First-principles data

We ran optB88-vdW//rev-vdW-DF2 on the reaction CH2CH2OH* → CHCH2OH* + H* on Ru(0001) (remark: the same calculation in rev-vdW-DF2 missed its lab check) and found that its transition-state energy relative to the adsorbed reactant is 0.39 eV. We ran r2SCAN+rVV10//rev-vdW-DF2 on the reaction CHCHCHCO* → CHCHCH* + CO* on Rh(211) (remark: the same calculation in rev-vdW-DF2 missed its lab check; the slab's lower magnetic state isn't used) and found that its transition-state energy relative to the adsorbed reactant is 0.68 eV. We ran optB88-vdW//rev-vdW-DF2 on SiClI₃(a) → SiClI₂(a) + I(a) on the Si-terminated (111) face of CoSi₂ (remark: the same calculation in rev-vdW-DF2 missed its lab check) and found that its transition-state energy relative to the adsorbed reactant is 0.35 eV and its transition-state energy referenced to the vapor-phase reactant is -0.47 eV. When the dissociation of adsorbed CH₂CHCH into adsorbed CH₂CCH and H on the Al/Rh-terminated RhAl(110) surface is calculated with r2SCAN+rVV10//rev-vdW-DF2 (remark: the same calculation in rev-vdW-DF2 missed its lab check), the transition-state energy relative to the adsorbed reactant is 0.85 eV. We ran RPBE//rev-vdW-DF2 on Br loss from SiBrCH₃* to give SiCH₃* and Br* on the Si-terminated (210) facet of TiSi (axis convention b < c < a) and found that its transition-state energy relative to the adsorbed reactant is 0.37 eV. We ran rev-vdW-DF2 on CHCCHC* dissociation into CCHC* and CH* on Ni(111) (remark: this method missed its lab check) and found that its transition-state energy relative to the adsorbed reactant is 1.27 eV. When the reaction Zn(hfac)* → Zn* + hfac* on Ir(111) (hfac: hexafluoroacetylacetonate) is calculated with optB88-vdW//rev-vdW-DF2 (remark: the same calculation in rev-vdW-DF2 missed its lab check), the transition-state energy relative to the adsorbed reactant is 0.52 eV. When the reaction CH3C(O)2N* → CH3C(O)N* + O* on Cu(111) is calculated with r2SCAN+rVV10//rev-vdW-DF2 (remark: the same calculation in rev-vdW-DF2 missed its lab check), the transition-state energy relative to the adsorbed reactant is 0.08 eV. We ran RPBE//rev-vdW-DF2 on the reaction COOH* → CO2* + H* on Al/Co-terminated CoAl(110) and found that its transition-state energy relative to the adsorbed reactant is 1.03 eV. We ran rev-vdW-DF2 on the elementary step CH₂CH₂OH* + * → CH₂CHOH* + H* on Mo(110) (remark: this method missed its lab check) and found that its transition-state energy relative to the adsorbed reactant is 0.31 eV. When BBB(a) → B2(a) + B(a) on the Al-terminated (100) face of RuAl is calculated with rev-vdW-DF2 (remark: this method missed its lab check; the saddle has no imaginary mode on a rigid slab), the transition-state energy relative to the adsorbed reactant is 1.88 eV. When SiI₂CH₃* dissociation to CH₃* + SiI₂* on Si-terminated MoSi₂(112) (tetragonal phase) is calculated with rev-vdW-DF2 (remark: this method missed its lab check; only an estimate, as no saddle converged), the transition-state energy relative to the adsorbed reactant is 1.01 eV. We ran optB88-vdW//rev-vdW-DF2 on the reaction dmap* → CH3N(CH3)CH2CH(CH2)O* + H* on Al-terminated θ-CuAl2(001) (dmap: 1-dimethylamino-2-propoxide) (remark: the same calculation in rev-vdW-DF2 missed its lab check) and found that its transition-state energy relative to the adsorbed reactant is 1.68 eV. We ran RPBE//rev-vdW-DF2 on the reaction TiCpCl3* → Ti(cyclo[CCHCHCHCH])Cl3* + H* on Si-terminated C54-TiSi2(111) precovered with 7.3 CH3 per nm² (1.36 nm² cell) (remark: the surface itself rearranges; the layer rearranges into a lower form than its reference; counts from the reactant's rearranged layer; the top may be too high, as its layer is in a higher form than the reactant's; may include a further rebuilding of the surface; the reactant is unbound in this method, so this means little) and found that its transition-state energy relative to the adsorbed reactant is 3.66 eV. When the reaction N(CH3)2* → CH3NCH2* + H* on Al-terminated γ-TiAl(110) is calculated with optB88-vdW//rev-vdW-DF2 (remark: the same calculation in rev-vdW-DF2 missed its lab check), the transition-state energy relative to the adsorbed reactant is 1.28 eV. When the Ta(NH₂)Cl₃*-to-Ta(HCl)(NH)Cl₂* step on an ε-TaN(101̄1) slab terminated by N atoms is calculated with rev-vdW-DF2 (remark: this method missed its lab check), the transition-state energy relative to the adsorbed reactant is 1.86 eV.